{"formula": "Sigma-3 (331)/(5 5 11)[11̄0] asymmetric tilt grain boundary in face-centered cubic Al", "xc": "r2SCAN", "remark": "not checked against measurements", "separation work [J/m^2]": 1.93}
{"formula": "WSi₂(110)/O/WSi₂(110) contact (C11b leads, 7.1 O atoms/nm²)", "case": "bottom-up layer sequence, 0° between close-packed rows", "xc": "RPBE", "remark": "the same calculation in r2SCAN missed its lab check; an idealized interface; a lower structure may exist", "W_sep (weakest cleavage plane) [J/m^2]": 1.55}
{"formula": "the Σ19 (116)[1-10] symmetric tilt grain boundary in CsCl-type RhAl", "xc": "r2SCAN", "remark": "not checked against measurements", "separation work [J/m^2]": 3.88}
{"formula": "Σ39 (111) twist grain boundary in fcc Rh", "xc": "RPBE", "remark": "not checked against measurements", "separation work [J/m^2]": 3.06}
{"formula": "the L12 Al3Sc(111) / 3.5 O atoms per nm² / L12 Al3Sc(111) junction", "case": "listed from the bottom up, close-packed rows parallel, the two leads aligned", "xc": "r2SCAN", "remark": "this method missed its lab check; an idealized interface", "W_sep (weakest cleavage plane) [J/m^2]": 2.00}
{"formula": "the Σ5 (210) twin boundary in B20 CoSi", "xc": "r2SCAN", "remark": "not checked against measurements; r2SCAN probably overstates its magnetism", "separation work [J/m^2]": 3.14}
{"formula": "fcc Cu(111)/Cu(111) interface with 7.5 × 10¹⁴ H atoms/cm² between the two sides", "case": "stacking from bottom to top, close-packed rows parallel, leads aligned", "xc": "PBEsol", "remark": "the same calculation in r2SCAN missed its lab check; an idealized interface", "W_sep (weakest cleavage plane) [J/m^2]": 2.46}
{"formula": "Sigma-3 (441)/(225)[11̄0] asymmetric tilt grain boundary in face-centered cubic Ir", "xc": "RPBE", "remark": "not checked against measurements", "separation work [J/m^2]": 4.28}
{"formula": "the bcc Mo(110) / 7.8 F atoms per nm² / fcc Cu(111) junction", "case": "listed from the bottom up, matched at 11:14 surface cells, strained by up to 1.7%, each crystal's close-packed rows turned from the last one's by 4°", "xc": "r2SCAN", "remark": "this method missed its lab check; an idealized interface", "W_sep (weakest cleavage plane) [J/m^2]": 1.74}
{"formula": "contact between Al-terminated and Al₂-terminated (110) faces of theta-phase CuAl₂ with 8.2 nitrogen atoms per square nanometer in between", "case": "bottom-up layer sequence, 0° between close-packed rows", "xc": "RPBE", "remark": "the same calculation in r2SCAN missed its lab check; an idealized interface; the parted faces rebuild; a lower structure may exist", "W_sep (weakest cleavage plane) [J/m^2]": 1.32}
{"formula": "Σ13(510) symmetric tilt grain boundary with a [001] tilt axis in bcc Mo", "xc": "r2SCAN", "remark": "not checked against measurements", "separation work [J/m^2]": 4.90}
{"formula": "Σ = 13 (510)[001] symmetrical tilt boundary in CsCl-type IrAl", "xc": "r2SCAN", "remark": "not checked against measurements; the work of separation may be too high; may not be converged", "separation work [J/m^2]": 3.94}
{"formula": "Σ3 (111̄)_1/(1̄1̄5)_2 ATGB (rotation axis [11̄0]) in diamond-cubic Ge", "xc": "HSE06", "remark": "not checked against measurements; may not be converged; may depend on the cell's size", "separation work [J/m^2]": 1.86}
{"formula": "Σ9 (552)/(-1-12)[1-10] asymmetric tilt grain boundary in bcc Fe", "xc": "RPBE", "remark": "not checked against measurements", "separation work [J/m^2]": 3.19}
{"formula": "Σ53 (6-41)[11-2] symmetric tilt grain boundary in CsCl-type RuAl", "xc": "RPBE", "remark": "not checked against measurements", "separation work [J/m^2]": 3.04}
{"formula": "the Σ3 (111)[1-10] symmetric tilt grain boundary in diamond-cubic Si", "xc": "r2SCAN", "remark": "not checked against measurements", "separation work [J/m^2]": 3.10}
{"formula": "the (30-35) twin boundary in WC-type TaN", "xc": "PBEsol", "remark": "not checked against measurements; a lower structure may exist", "separation work [J/m^2]": 4.70}
{"formula": "(771)/(113)[11̄0] asymmetric tilt CSL boundary (Σ = 3) in B1-phase TiN", "xc": "r2SCAN", "remark": "not checked against measurements; the cut leaves faces that lie above the crystal's plain ones", "separation work [J/m^2]": 4.37}
{"formula": "bcc Mo(110) / 29 O atoms per nm² / hcp Ru(0001) junction", "case": "stacking from bottom to top, 14:15 coincidence cell, strain ≤ 1.4%, close-packed rows rotated by 11° from one crystal to the next", "xc": "r2SCAN", "remark": "this method missed its lab check; an idealized interface; the parted faces rebuild; a lower structure may exist", "W_sep (weakest cleavage plane) [J/m^2]": 0.84}
{"formula": "hcp Ru(0001) / 2.4 O atoms per nm² / CsCl-type NiAl(110) junction", "case": "bottom-up layer order, 13:7 surface-cell ratio, up to 1.1% applied strain, close-packed rows parallel", "xc": "PBEsol", "remark": "the same calculation in r2SCAN missed its lab check; an idealized interface; the parted faces rebuild; a lower structure may exist", "W_sep (weakest cleavage plane) [J/m^2]": 3.11}
{"formula": "(312) TB in β-Sn", "xc": "RPBE", "remark": "not checked against measurements; may depend on the cell's size", "separation work [J/m^2]": 0.51}
{"formula": "C11b MoSi₂ (307)[010] symmetric tilt grain boundary", "xc": "PBEsol", "remark": "not checked against measurements; the cut leaves faces that lie above the crystal's plain ones", "separation work [J/m^2]": 3.98}
{"formula": "Σ11(332)[11̄0] STGB in bcc Nb", "xc": "PBEsol", "remark": "not checked against measurements", "separation work [J/m^2]": 4.07}
{"formula": "(224̄1)[11̄00] symmetric tilt grain boundary in hcp Ru", "xc": "r2SCAN", "remark": "not checked against measurements", "separation work [J/m^2]": 5.29}